Simulation summary

crystal  space group  case  method  remark  defect formation energy [eV]
tetragonal Zr2WSi2  P4/mbm, tetragonal  neutral Vac(Si) defect, pure-element reservoirs, 30-atom supercell  PET-OMAD-S (machine-learned potential)  -  3.33
LiSb3O8  P21/c  neutral Li vacancy, 48-atom cell, from the pure elements  r²SCAN  -  6.46
hexagonal NbNiSn  P6_3/mmc, hexagonal  neutral Vac(Sn) defect, pure-element reservoirs, 36-atom supercell  HSE06  doubtful: it includes the strain energy of another functional's geometry  3.14
monoclinic Ti2Nb3Ta2C7  Cm, monoclinic  neutral Vac(C) defect (site 3 of 7), pure-element reservoirs, 42-atom supercell  r²SCAN+SOC  doubtful: it includes the strain energy of another functional's geometry  0.55
hexagonal CaNi3Si2  P6/mmm, hexagonal  neutral Ni(Si) defect, pure-element reservoirs, 36-atom supercell  r²SCAN  -  1.23
cubic perovskite KNiF3  -  neutral Vac(K) defect, pure-element reservoirs, 40-atom supercell  GGA-PBEsol  doubtful: two programs disagree under PBEsol  4.22
MgCdZn8Te10  P1  neutral Te vacancy (site 7 of 10), 40-atom cell, from the pure elements  r²SCAN  -  3.36
PtAuAl4  P4/mmm  neutral Au vacancy, 24-atom cell, from the pure elements  HSE06  doubtful: it includes the strain energy of another functional's geometry  2.85
rhombohedral H3SBr  R3m, rhombohedral  neutral Vac(H) defect, pure-element reservoirs, 35-atom supercell  SCAN+rVV10  doubtful: it includes the strain energy of another functional's geometry  1.25
tetragonal BaCaCuBiO5  P4mm, tetragonal  neutral Vac(Ca) defect, pure-element reservoirs, 36-atom supercell  r²SCAN  -  7.27
orthorhombic MgPb2S3  Immm, orthorhombic  neutral S(Pb) defect, pure-element reservoirs, 30-atom supercell  r²SCAN-L  doubtful: it includes the strain energy of another functional's geometry  3.46
rhombohedral Hf5TiN6  R32, rhombohedral  neutral B(i) defect, pure-element reservoirs, 48-atom supercell  HSE06  doubtful: it includes the strain energy of another functional's geometry  4.34
Zn8SSe4Te3  Pm  neutral Zn vacancy (site 6 of 8), 32-atom cell, from the pure elements  HSE06  doubtful: it includes the strain energy of another functional's geometry  3.89
tetragonal Sr2AgCu3Sb4  P-4m2, tetragonal  neutral Vac(Cu) defect (4-fold site), pure-element reservoirs, 30-atom supercell  TM  doubtful: it includes the strain energy of another functional's geometry  0.39
Ba4AgGe  C2/c  neutral Ge-on-Ag antisite, 24-atom cell, from the pure elements  GGA-PBEsol  -  -1.07
monoclinic ordered InP0.5As0.5  Cc, monoclinic  neutral As(P) defect (site 2 of 2), pure-element reservoirs, 32-atom supercell  r²SCAN  -  -0.02
ZrP  R3m  neutral P vacancy (site 1 of 2), 28-atom cell, P-rich  SG4  doubtful: it includes the strain energy of another functional's geometry  3.83
monoclinic ordered Mg0.4Cd0.6S0.6Te0.4  Cm, monoclinic  neutral Vac(Te) defect (next to 1 Cd and 3 Mg), pure-element reservoirs, 30-atom supercell  vdW-DF3-opt2  doubtful: it includes the strain energy of another functional's geometry  2.75
Ba2La2NiTe2O12  R-3  neutral La vacancy, 38-atom cell, from the pure elements  GGA-PBEsol  -  12.60
monoclinic Hf2ZrNi4Si4  C2/m, monoclinic  neutral Vac(Hf) defect, pure-element reservoirs, 33-atom supercell  r²SCAN  -  4.20
tetragonal CrFe2Al  P4/mmm, tetragonal  neutral Al(Cr) defect, pure-element reservoirs, 32-atom supercell  BEEF-vdW  doubtful: it includes the strain energy of another functional's geometry  -1.44
tetragonal La9ScSn2  P4/mmm, tetragonal  neutral H(i) defect, pure-element reservoirs, 24-atom supercell  PET-MAD-S 1.6 (machine-learned potential)  -  -0.89
rhombohedral ordered GaP0.625As0.375  R3m, rhombohedral  neutral Ga(P) defect (site 2 of 5), pure-element reservoirs, 48-atom supercell  r²SCAN  -  2.76
tetragonal SrPt4Ge2  P4_2/mnm, tetragonal  neutral Vac(Ge) defect, pure-element reservoirs, 28-atom supercell  PET-OMat-S (machine-learned potential)  -  1.83
monoclinic ordered In0.625Al0.375P0.375As0.625  Pm, monoclinic  neutral As(P) defect (next to 3 Al and 1 In), pure-element reservoirs, 32-atom supercell  LDA  doubtful: it includes the strain energy of another functional's geometry  0.03
orthorhombic Ti4Pt3NiGe4  Amm2, orthorhombic  neutral Vac(Ge) defect (next to 4 Pt), pure-element reservoirs, 24-atom supercell  WC  doubtful: it includes the strain energy of another functional's geometry  3.82
cubic ZrCu4Zn  F-43m, cubic  neutral Zr(Cu) defect, pure-element reservoirs, 24-atom supercell  GGA-PBEsol  -  2.15
monoclinic Nb3WV2C6  Pm, monoclinic  neutral Va(Nb) defect (site 2 of 3), pure-element reservoirs, 24-atom supercell  rVV10  doubtful: it includes the strain energy of another functional's geometry  3.04
monoclinic MgAu5Ag2  C2/m, monoclinic  neutral Vac(Mg) defect, pure-element reservoirs, 32-atom supercell  GGA-PBEsol  doubtful  2.20
hexagonal BaPdTe  P6_3/mmc, hexagonal  neutral Vac(Te) defect, pure-element reservoirs, 24-atom supercell  HSE06  doubtful: it includes the strain energy of another functional's geometry  4.38
MgCuAs  Pnma  neutral Mg vacancy (8-fold site), 48-atom cell, from the pure elements  HSE06  doubtful: it includes the strain energy of another functional's geometry  1.56
tetragonal RuCo3CuAl3  P4mm, tetragonal  neutral Vac(Al) defect (next to 9 Al, 1 Co and 4 Ru), pure-element reservoirs, 32-atom supercell  SOGGA  doubtful: it includes the strain energy of another functional's geometry  3.02